First-principles data

Within r²SCAN+rVV10, amorphous Zn71Ga15W14 oxide (remark: a learned potential made the glass) is found to have a mass per unit volume of 5.89 g/cm³. Within a learned potential, amorphous Ge32Se44.9S23.1 is found to have a mass per unit volume of 3.437 g/cm³, an atom density of 31.318 atoms/nm³ and a MCN of 2.647. amorphous In60Sn30Zn10 oxide was studied in r²SCAN+rVV10 (remark: a learned potential made the glass), where its mass per unit volume equals 6.74 g/cm³. Zr73W27 glass was studied in DFT (r2SCAN) (remark: a learned potential made the glass), where its mass per unit volume equals 9.07 g/cm³.